First-principles data

Compound; Space group; Case; Functional; Remark; Equilibrium activation energy of diffusion by Ta vacancies, from its most stable site (Ta-rich) [eV]; Equilibrium activation energy of diffusion by Ta vacancies, from its most stable site (N-rich) [eV]
TaN; P-62m; dissolved Ir, rich limits set by the pure elements or spontaneous vacancies, ignoring other compounds; optB86b-vdW on r²SCAN geometries; "the same calculation in r2SCAN missed its lab check; may not be converged with the cell's size; this route is in doubt"; 6.30; 3.62
N1 Ta2; P-31m; Bi dissolved, Δμi ≤ 0 and vacancy E_f ≥ 0 as the only bounds on the rich limits, no limits from other compounds; r²SCAN; "this method missed its lab check; this route is in doubt"; 5.32; 3.78